Pb2MgSSe2(11-20) surface [P3m1, No. 156] (film thickness 4.1 Å) was studied in sX-LDA, where its electron affinity χ equals 3.1 eV.

InGaAs2(1 1 0) surface [Pmc21, No. 26] (film thickness 10.7 Å) was studied in r²SCAN, where its electron affinity χ equals 4.0 eV.